Computed values

Calculations on gaseous ZnMe2(py)⁻ (doublet, anion of: dimethyl(pyridine)zinc) with ωB97X-D3(BJ) yield a ZPE of 4.259 eV.